DFT results

HSE06 ΔSCF on r2SCAN+rVV10 geometries gives a C atom (in C7H11NZr; bonded to H, 2 C and Zr; one of 5 alike) of the adsorbed product of the step O-H* + O-Zr(C5H5)(NMe2)2* → (O)2Zr(C5H5)(NMe2)* + HNMe2 (earlier: ZrCp(NMe2)3 binds at O-H and loses NMe2 as HNMe2) on amorphous SiO2 with 4.1 OH per nm² (coverage 0.69 per nm²) (remark: not checked against measurements; one small patch, and a learned potential made the glass; the surface is metastable, as it has a lower form; the product may have lower forms) a core-level C 1s binding-energy shift (relative to C bonded to H, 2 C and Zr in gaseous ZrCp(NMe2)3) of 0.84 eV.